Computed values

r2SCAN gives a Si dangling bond (backed by three O) with added F near the interface of nitrided SiO2 on Si0.75Ge0.25(110) strained to Si (6.1 Å from interface 1 on the amorphous SiO₂ side) (remark: one site in one model; shallow levels aren't counted; a lower structure may be missing) a thermodynamically stable charge state for all Fermi levels in the Si₀.₇₅Ge₀.₂₅ gap of 0.00 e.
TASK gives In on Si's site near the interface of pseudomorphic Si0.75Ge0.25 on Si(001) (d = 2.0 Å into Si from interface 1, 4 bonded Si neighbours) (remark: one site in one model; shallow levels aren't counted) a thermodynamically stable charge state for all Fermi levels in the Si₀.₇₅Ge₀.₂₅ gap of -1 e.